First-principles data

1. Mo [Im-3m], substitutional Ru-Cl pair (both on Mo sites), 108-site supercell: DFT-r2SCAN pair separation r(Ru–Cl) for the most stable structure identified 3.06 Å